Calculated properties

Crystal, Space group, System, Theory, Remark, Result
Mg1 O1, No. 225, "(Al_Mg + v_Mg) complex, charge 0, spin 1/2, about Cs symmetry, nucleus: Mg with 6 O at 2.00 to 2.22 Å, 2.22 Å from the atom with the most spin", PBEsol on HSE06 geometries, "HSE06, which gave the structure, may spread the hole too far; its structure isn't quite that of the measured centre; the isotropic part lacks core polarization", isotropic ²⁵Mg hyperfine coupling a 2.61 MHz; axial ²⁵Mg hyperfine coupling b (A∥ = a + 2b) -0.50 MHz
clean silicon (111) surface with its 2×2 adatom–rest-atom reconstruction, -, "C atom (bonded to 3 H and C) of intact adsorbed EtOH, areal coverage of 0.65 per square nanometer", r²SCAN ΔSCF on r²SCAN+rVV10 geometries, the real surface's full reconstruction is left out, "core-level C 1s binding energy (from the vacuum level of the adsorbate-free surface, calibrated to one measured line) 290.67 eV"
"aqueous cleavage of the Si-Si bond of SiF2-Si on an edge of a ten-atom cage cut from silicon and capped with H, as on a (100) face (a cluster model of silicon) by acid hydrolysis with H3O⁺", -, "3 extra explicit H2O, [etchant] = 1 M, associative pathway", ωB97M-V/SMD//B3LYP-D4, "this method missed its lab check; probably too high, as the hydronium must stay beside the bond", electronic energy of the reactant complex relative to the separated reactants -24.3 kJ/mol; electronic energy of the first intermediate relative to the separated reactants (adduct) -0.5 kJ/mol; electronic energy of the second transition state relative to the separated reactants (H transfer) 5.4 kJ/mol; electronic energy of the second intermediate relative to the separated reactants (adduct) 4.6 kJ/mol; electronic energy of the third intermediate relative to the separated reactants (with the bond broken and a new group on the center) 49.3 kJ/mol; electronic energy of the fourth transition state relative to the separated reactants (H transfer) 52.3 kJ/mol
H-elimination step SiH3N(C(CH3)(NCH3))(CH3)(ad) → SiH2N(C(CH3)(NCH3))(CH3)(ad) + H(ad) on the Co/Si termination of CoSi2(110), -, -, harmonic transition-state theory on RPBE//rev-vdW-DF2, it probably has a faster way to split, "log10 of the backward rate constant in s⁻¹ (300 °C, per site at unit coverages) 0.6; log10 of the reaction probability per collision from the gas (300 °C) -14.7"
non-crystalline Ga-Zn oxide of metal composition Ga:Zn = 5:1, -, "Ga atom (bonded to 5 O; 2.63 Å from the defect) at interstitial H (charge +1; as a hydroxyl; nearest metals Ga at 2.3 Å, Zn at 2.3 Å, Ga at 2.6 Å, Ga at 2.7 Å and Ga at 2.8 Å)", r2SCAN meta-GGA, such values missed their lab check; a learned potential made the glass; includes a lasting rearrangement of the glass, quadrupole coupling C_Q of ⁷¹Ga -25.2 MHz; field-gradient asymmetry η 0.47
alpha-Al2O3, -, "(C_O + v_O) complex, N↑ − N↓ equivalent to 1 μB at q = -1 and 0 μB at q = -2, higher-lying local minimum at q = -2", DD-r²SCAN + one-dimensional multiphonon theory with HSE06 coupling, "such values missed their lab check badly, and real capture can be far faster", direct multiphonon capture cross-section at 300 K (electron capture at charge -1) 6.3e-22 cm²
rhombohedral BaTiO3, No. 160, "Ta_Ti, using elemental reference phases for the atomic chemical potentials", HSE06 hybrid DFT, a hybrid suits this metal reservoir poorly; not checked against measurements, formation energy with Fermi level in mid gap -0.64 eV; most stable charge with Fermi level in mid gap 1 e; formation energy with Fermi level at valence band top (charge +1) -2.72 eV; formation energy with Fermi level at valence band top (charge 0) 0.71 eV
a-InGaZnO (In:Ga:Zn = 1:3:6), -, "O atom (bonded to 3 Ga at 1.88 to 1.92 Å), quenched structure 8, no defects", HSE06 on r²SCAN geometries, such values missed their lab check; a learned potential made the glass, quadrupole coupling C_Q of ¹⁷O 4.66 MHz
hexagonal La2O3, P-3m1, "N on O's site next to N on O's site, charge +2, spin 1, on the O site with 6 La at a mean 2.73 Å and the O site with 4 La at a mean 2.39 Å, about Cs symmetry, nucleus: N with 1 N at 1.26 Å and 6 La at 2.69 to 3.08 Å, part of the defect and with the most spin", r²SCAN on HSE06 geometries, -, quadrupole coupling eQVzz/h of ¹⁴N 0.28 MHz; net spin on the atom (in its Voronoi cell) 0.819 electrons
[Mn(H2O)6]²⁺ + Br⁻ = [MnBr(H2O)5]⁺ + H2O in aqueous solution, -, -, ωB97M-V/SMD//B3LYP-D4 with 12 explicit outer waters, this method missed its lab check; the method's mean absolute error on like measurements is 2.5 log units, log10 of the binding constant at 25 °C -0.1; standard Gibbs energy of reaction at 25 °C 0.6 kJ/mol
cubic CaF2, -, "(O_F + O_F) complex, charge +1, D2h symmetry, local vibrational mode: the highest of 2, mainly a stretch of O-O", PBEsol at r²SCAN's lattice, -, harmonic wavenumber 1177 cm-1
bixbyite Y2O3, -, "(N_O + v_Y) complex, charge -1, spin 1/2, on the Y site with 6 O at a mean 2.28 Å, about C1 symmetry, nucleus: Y with 5 O at 2.25 to 2.30 Å and 1 N at 2.41 Å, 2.41 Å from the atom with the most spin", HSE06 hybrid DFT, this charge is never the stable one; the isotropic part lacks core polarization, principal ⁸⁹Y hyperfine value (smallest in size) 3.87 MHz; principal ⁸⁹Y hyperfine value (middle in size) 5.76 MHz; principal ⁸⁹Y hyperfine value (largest in size) 6.32 MHz
non-crystalline In-Zn oxide of metal composition In:Zn = 1:2, -, "Zn atom (bonded to 3 O; to 4 O without the defect; 1.70 Å from the defect) at an O vacancy (charge 0; the missing O was bonded to 3 Zn; nearest metals Zn at 1.5 Å, Zn at 1.7 Å, Zn at 1.7 Å, Zn at 2.9 Å and Zn at 3.2 Å)", r2SCAN meta-GGA, such values missed their lab check; a learned potential made the glass, quadrupole coupling C_Q of ⁶⁷Zn -21.2 MHz; field-gradient asymmetry η 0.62
N diffusion in the Mo bulk, -, -, RPBE, the same calculation in r2SCAN missed its lab check, migration barrier of the interstitial N 0.68 eV
"OH adsorbed on TiN(111), with a full layer of F in the places of the next N", -, "coverage 1.08 per nm², intact", r²SCAN+rVV10, "an idealized termination; at best metastable, as a reacted form is lower in r2SCAN+rVV10; a bond of the surface opens", net Bader charge on the adsorbate -0.70 e; work function change on adsorption -0.03 eV; magnitude of the adsorbate's Hirshfeld spin moment 0.00 μB
lone Ti atom adsorbed on Cu(110) with both in-plane lattice constants expanded by 3%, -, -, r²SCAN+rVV10, "the adatom is metastable, as it's lower once it enters or rearranges the surface", distance to the nearest Cu atom (at its lowest site) 2.46 Å; height above the clean surface's outermost atom (at its lowest site) 1.27 Å; Bader charge (at its lowest site) 1.05 e; magnitude of its Hirshfeld spin moment (at its lowest site) 1.67 μB
Pca2₁ ZrO2 with 6.25% Sn on the cation sites, -, "(111)-oriented film at 0% epitaxial strain, biaxial, one Zr30Sn2O64 special quasirandom structure, uniform switching through the Pbcm phase, oxygen ions passing through the cation planes", DFT-LDA, the same calculation in r2SCAN+rVV10 missed its lab check; real films switch at far lower fields, intrinsic coercive field from the path's steepest slope (forward) 14.5 MV/cm; intrinsic coercive field from the path's steepest slope (backward) 14.8 MV/cm
TiCl* → Ti* + Cl* on Al-terminated Al3Ti(110) with 10.7 C/nm² precoverage, -, surface cell area 1.4 nm², harmonic transition-state theory on r²SCAN+rVV10//rev-vdW-DF2, the same calculation in rev-vdW-DF2 missed its lab check on clean surfaces' barriers; the surface itself rearranges; an adsorbed state may be short-lived; the layer has a lower arrangement that the search missed; may include a further rebuilding of the surface, log10 of the forward rate constant in s⁻¹ (200 °C) 9.4; log10 of the forward rate constant in s⁻¹ (300 °C) 10.0; log10 of the forward rate constant in s⁻¹ (400 °C) 10.3
F⁻-induced rupture of the Si–Si bond in the model silicon cluster SiHF2-SiH3 in water with NH4⁺ present, -, "3 more waters included explicitly, 1 mol dm⁻³ etchant with its components already associated, proceeds associatively", r²SCAN-D4/SMD//B3LYP-D4, this method missed its lab check, "Gibbs energy barrier at 25 °C (largest rise from the reactants or any minimum reached first, even off the path) 69.8 kJ/mol; log10 of the Eyring rate per bond in s⁻¹ (25 °C, 1 mol/L of preassociated etchant) 0.6"
unsupported (-111) nanosheet comprising 6 cationic layers of m-HfO2 (P21/c), -, "Ca-doped in the first subsurface cation layer, 1 Ca on Hf sites and 1 oxygen vacancy per 44 Å², unpassivated", one-shot HSE06 on r²SCAN+rVV10 orbitals and geometries, the same calculation in r2SCAN+rVV10 missed its lab check; includes a move of the O vacancy to the surface, segregation energy from the film's middle (negative if favorable) -0.915 eV per Ca
Ni, No. 225, "under (111)[1-10] shear, all other stress components relaxed", DFT (PBEsol), -, true shear stress (at 1.4% shear strain) 1.18 GPa; true shear stress (at 3.5% shear strain) 2.88 GPa; true shear stress (at 7% shear strain) 5.23 GPa; true shear stress (at 10.5% shear strain) 6.75 GPa; true shear stress (at 12.2% shear strain) 7.13 GPa; true shear stress (at 14% shear strain) 7.22 GPa
Hf1 O4 Zr1, No. 7, "(F_O + Ti_Hf) complex, polar orthorhombic phase, Hf and Zr in alternate (001) planes, charge 0, spin 1/2, on the O site with 2 Hf and 1 Zr at a mean 2.11 Å, about C1 symmetry, nucleus: Zr with 7 O at 2.04 to 2.25 Å, 3.35 Å from the atom with the most spin", PBEsol on HSE06 geometries, not checked against measurements, quadrupole coupling eQVzz/h of ⁹¹Zr 16.0 MHz
"N(CH3)2 on the Al-precovered (15.8 atoms nm⁻²), Al/Rh-terminated RhAl(110) surface", -, surface cell area 1.01 nm², optB88-vdW//rev-vdW-DF2, the same calculation in rev-vdW-DF2 missed its lab check on clean surfaces; the surface itself rearranges, "formation energy (against CH4(g), NH3(g) and H2(g)) 0.58 eV; change in adsorption energy from the clean surface (positive if weaker) -0.70 eV"
gaseous SnH2Et, -, name: ethyldihydridotin, G0W0@ωB97X-D3(BJ)//ωB97X-D3(BJ), not checked against measurements, "binding energy of occupied level 1 (counted from the highest, with levels of like energy grouped) 8.0 eV; binding energy of occupied level 2 (counted from the highest, with levels of like energy grouped) 10.1 eV; binding energy of occupied level 3 (counted from the highest, with levels of like energy grouped) 10.5 eV; binding energy of occupied level 4 (counted from the highest, with levels of like energy grouped) 11.2 eV; binding energy of occupied level 5 (counted from the highest, with levels of like energy grouped) 11.5 eV; binding energy of occupied level 6 (counted from the highest, with levels of like energy grouped) 12.9 eV"